Q: What does PET-OMAD-S+D3(BJ) (machine-learned potential) give for monoclinic HfPtS2Se2 (Pm) (shear strain of +6.75% between the [010] and [100] directions)?
A: The total energy per atom referenced to zero strain is 6.842 meV/atom and the tangential stress is 1.587 GPa.

Task: estimate the MACE-MPA-0+D3(BJ) (machine-learned potential) result for monoclinic As2Se3 (C2/m) ((100)-plane biaxial strain: +4.5%).
Answer: total energy per atom referenced to zero strain 18.88 meV/atom and average in-plane stress (tensile positive) 2.533 GPa

Task: estimate the PET-OMAD-S (machine-learned potential) result for alpha-alane (AlH3) ((10-10)-plane biaxial strain: -0.75%).
Answer: total energy per atom referenced to zero strain 0.253 meV/atom and average in-plane stress (tensile positive) -0.729 GPa

Q: What does LDA give for tetragonal Hg5Se4Te (I-4m2) (-1% strain applied along the [001] axis)?
A: The total energy per atom referenced to zero strain is 0.178 meV/atom and the tension-positive uniaxial stress is -0.196 GPa.

Task: estimate the GGA-PBE result for a 2D sheet of HfBiCl (both in-plane lattice constants changed by +3%) (remark: doubtful).
Answer: total energy per atom referenced to zero strain 16.22 meV/atom

Q: What does GGA-PBEsol give for trigonal WMo2N3 (P-3m1) (-3% axial strain along [1-100] at fixed cross-section) (remark: doubtful)?
A: The total energy per atom referenced to zero strain is 19.35 meV/atom.

Task: estimate the GGA-PBEsol result for a 2D sheet of BiSb3Se3Te3 (uniaxially strained in-plane by +3%, normal to a shortest lattice vector, remaining dimensions unchanged).
Answer: total energy per atom referenced to zero strain 4.815 meV/atom and uniaxial stress (tension positive) 1.675 N/m

Q: What does PET-MAD-S 1.6+D3(BJ) (machine-learned potential) give for tetragonal Sr2ZrTiO6 (I4/m) (-1.5% strain applied along the [110] axis)?
A: The total energy per atom referenced to zero strain is 2.462 meV/atom and the tension-positive uniaxial stress is -4.150 GPa.

Task: estimate the GGA-PBEsol result for rhombohedral PbZnSe2 (R-3m) ((0001)-plane biaxial strain: -1.2%).
Answer: total energy per atom referenced to zero strain 2.004 meV/atom and average in-plane stress (tensile positive) -1.162 GPa

Task: estimate the PET-MAD-S 1.6+D3(BJ) (machine-learned potential) result for rhombohedral GaLaO3 (R-3c) ((0001)-plane biaxial strain: +2.4%).
Answer: total energy per atom referenced to zero strain 14.98 meV/atom and average in-plane stress (tensile positive) 8.324 GPa

Task: estimate the GGA-PBEsol result for zinc-blende ZnS (F-43m) (+1.5% biaxial strain in the (110) plane, other dimensions held).
Answer: total energy per atom referenced to zero strain 4.414 meV/atom and average in-plane stress (tensile positive) 2.624 GPa

Q: What does PET-OMat-S (machine-learned potential) give for orthorhombic KCoO2 (Cmme) ((110)-plane biaxial strain: -2%)?
A: The total energy per atom referenced to zero strain is 5.602 meV/atom and the average in-plane stress (tensile positive) is -3.174 GPa.

Q: What does r²SCAN give for rhombohedral Sc2InGaO6 (R3) (+3% axial strain along [1-100] at fixed cross-section)?
A: The total energy per atom referenced to zero strain is 9.961 meV/atom and the tension-positive uniaxial stress is 9.056 GPa.

Q: What does LDA give for trigonal GeScSb3S7 (P3m1) (-1% strain applied along the [0001] axis)?
A: The total energy per atom referenced to zero strain is 0.304 meV/atom and the tension-positive uniaxial stress is -0.467 GPa.

Q: What does r²SCAN give for La2YAl3O9 (P4/mmm) (-0.75% biaxial strain in the (001) plane)?
A: The total energy per atom referenced to zero strain is 1.571 meV/atom and the average in-plane stress (tensile positive) is -3.229 GPa.

Q: What does PET-MAD-S 1.6 (machine-learned potential) give for monoclinic ZrO2 ((100)-plane biaxial strain: +0.8%)?
A: The total energy per atom referenced to zero strain is 1.738 meV/atom and the average in-plane stress (tensile positive) is 2.911 GPa.